* tetragonal La2NiIr3Al4 in P-4m2: DFT-r2SCAN spectral reflectance R(λ) at 450 nm 55 %, spectral reflectance R(λ) at 550 nm 50 %, spectral reflectance R(λ) at 633 nm 51 %, spectral reflectance R(λ) at 650 nm 52 %
* monoclinic CaLa2Ru in P21/m: DFT-r2SCAN (remark: metallic, and in good metals electrons carry most of the heat) bulk modulus divided by modulus of rigidity 2.28, longitudinal wave velocity 2.82 km s⁻¹, v_t 1.49 km s⁻¹, average sound speed v_avg 1.66 km s⁻¹, Θ_D 152 K, minimum lattice thermal conductivity 0.31 W m⁻¹ K⁻¹
* tetragonal Ca2Cu4SbAs3 in P-4m2: DFT-r2SCAN calculated energy band gap 0.0 eV
* monoclinic Ba2Sr2Ag3 in C2/m: DFT-r2SCAN E_form -0.2 eV/atom
* NaCl-type dysprosium monobismuthide: r2SCAN+rVV10 real part of the dielectric function at 633 nm 9.3, imaginary part of the relative permittivity at 633 nm 13
* hexagonal Ta4ZnC2As in P-6m2: DFT-r2SCAN L* value 76, CIELAB a* 2, b* 3, chroma (C*_ab) 4
* rhombohedral Ca2Au15In2 in R-3m: DFT-r2SCAN principal EFG component V_zz at the Ca site 1.53 ×10²¹ V/m², EFG asymmetry parameter η at the Ca site 0.00, Ca quadrupolar coupling magnitude 1.51 MHz, highest NQR transition frequency for Ca 0.324 MHz, principal EFG component V_zz at the In site -10.2 ×10²¹ V/m², EFG asymmetry parameter η at the In site 0.00
* tetragonal La2CoRuSi2 in P-4m2: DFT-r2SCAN nearest-neighbour Co–Si distance 2.37 Å, nearest-neighbour Ru–Si distance 2.37 Å, nearest-neighbour La–Co distance 3.08 Å
* tetragonal ScRu2Ga in P4/mmm: DFT-r2SCAN D(E_F) 0.86 per eV per atom
* triclinic AuTeCl8 in P-1: r2SCAN+rVV10 calculated energy band gap 1.6 eV
* tetragonal Nb5Rh4Pd in P4/mmm: DFT-r2SCAN spectral reflectance R(λ) at 450 nm 59 %, spectral reflectance R(λ) at 550 nm 64 %, spectral reflectance R(λ) at 633 nm 62 %, spectral reflectance R(λ) at 650 nm 62 %
* monoclinic Sc4Mg5Co2 in P2/m: DFT-r2SCAN net magnetization 0.0 μB per atom
* tetragonal Pd5Au2Zn in I4/mmm: DFT-r2SCAN nearest-neighbour Pd–Au distance 2.79 Å, distance between nearest palladium atoms 2.79 Å, nearest-neighbour Pd–Zn distance 2.79 Å
* HfZr4N4 in I4/m: DFT-r2SCAN elastic constant C16 3.6 GPa
* RbKMnI4 in P21/m: r2SCAN+U+rVV10 E_form -1.3 eV/atom
* rhombohedral Y3MgSc3S8 in R-3m: DFT-r2SCAN average Y Bader charge 1.84 e, average Mg Bader charge 1.71 e, average Sc Bader charge 1.72 e, average S Bader charge -1.55 e
* MgCd4O5 in I4/mmm: DFT-r2SCAN principal EFG component V_zz at the Mg site -1.46 ×10²¹ V/m², EFG asymmetry parameter η at the Mg site 0.00, Mg quadrupolar coupling magnitude 7.00 MHz, highest NQR transition frequency for Mg 2.10 MHz
* tetragonal Ho2Au2Sn in P42/mnm, 119Sn nuclear gamma resonance (NGR) spectrum: DFT-r2SCAN isomeric shift of Sn referred to CaSnO3 or SnO2 1.95 mm/s, quadrupole splitting (QS) at the Sn site -0.30 mm/s, principal EFG component V_zz at the Sn site 3.67 ×10²¹ V/m², EFG asymmetry parameter η at the Sn site 0.00
* tetragonal Sc3Ni2Ru in P4/mmm: DFT-r2SCAN B_0 126 GPa
* orthorhombic KNiNp2S4 in Cmcm: DFT-r2SCAN modulus of the Ni atomic spin moment with SO coupling 0.55 Bohr magnetons, modulus of the Np atomic spin moment with SO coupling 3.30 Bohr magnetons, net spin moment with SOC 6.75 μB per formula unit
* orthorhombic CsPbAlTe3 in Cmcm: r2SCAN+rVV10 average Bader volume of Cs 40.7 Å^3, average Bader volume of Pb 26.6 Å^3, average Bader volume of Al 9.2 Å^3, average Bader volume of Te 51.1 Å^3
* monoclinic Ca3La2UP6 in C2/m: r2SCAN+rVV10 volume 25 Å^3/atom
* RbMgCrCl6 in P312: r2SCAN+U+rVV10 average electron effective mass 14.00 mₑ
* trigonal BaInSn in P3m1: DFT-r2SCAN nearest-neighbour In–Sn distance 2.88 Å, nearest-neighbour Ba–In distance 3.60 Å